Compound	Space group	Theory	Remark	AgIn2–AgSn2 mixing energy (I4/mcm endmembers as reference) [meV atom⁻¹]
AgInSn	Ima2	DFT-LDA	doubtful: it includes the strain energy of another functional's geometry	-4.462
Ag2In3Sn	Fmm2	TPSS	doubtful: it includes the strain energy of another functional's geometry	-13.63